Simulation summary

Sr3Mg2 (P4/mmm, #123), neutral Sr vacancy defect (site 1 of 4), supercell of 40 atoms, under magnesium-rich conditions | r2SCAN (remark: doubtful) | ΔE_f: 1.52 eV
TiCrN (P4/nmm), neutral Cr vacancy, 24-atom cell, from the pure elements | PET-OMat-S (machine-learned potential) | ΔE_f: 2.42 eV
L10 CoNi, neutral antisite Co on the Ni sublattice, supercell of 32 atoms, under cobalt-rich conditions | PBEsol | ΔE_f: 0.01 eV
Ga4Al3P4As3 (R3m, #160), neutral antisite As on the Ga sublattice (site 3 of 4), 42-atom supercell, referenced to the pure elements | rSCAN (remark: doubtful: it includes the strain energy of another functional's geometry) | ΔE_f: 2.66 eV
Ge3Si3N8 (P-6, #174), neutral Si self-interstitial, 28-atom supercell, referenced to the pure elements | r2SCAN | ΔE_f: 3.14 eV
O3-type sodium titanium disulfide, neutral Ti vacancy defect, 28-atom supercell, referenced to the pure elements | r2SCAN | ΔE_f: 2.94 eV
Li4CuCl5 (R3m, #160), neutral Li vacancy defect (site 1 of 4), 40-atom supercell, referenced to the pure elements | LDA (remark: doubtful: it includes the strain energy of another functional's geometry) | ΔE_f: 3.81 eV
TiNbVSn (F-43m, #216), neutral antisite Nb on the vanadium sublattice, 32-atom supercell, referenced to the pure elements | BEEF-vdW (remark: doubtful: it includes the strain energy of another functional's geometry) | ΔE_f: 0.06 eV
InGa3Al2As6 (Pm), neutral Ga vacancy (site 2 of 3), 48-atom cell, from the pure elements | PBEsol (remark: doubtful) | ΔE_f: 3.30 eV
Cs2AuBi (Cmcm), neutral Cs interstitial, 32-atom cell, from the pure elements | BEEF-vdW (remark: doubtful: it includes the strain energy of another functional's geometry) | ΔE_f: 1.47 eV
YNb2Pd9 (P4/mmm, #123), neutral antisite Nb on the Pd sublattice (site 3 of 4), 24-atom supercell, referenced to the pure elements | HSE06 (remark: doubtful: it includes the strain energy of another functional's geometry) | ΔE_f: -0.07 eV
MgFeCo3O8 (R-3m, #166), neutral O vacancy defect (4-fold site), 26-atom supercell, referenced to the pure elements | r2SCAN (remark: doubtful) | ΔE_f: 3.08 eV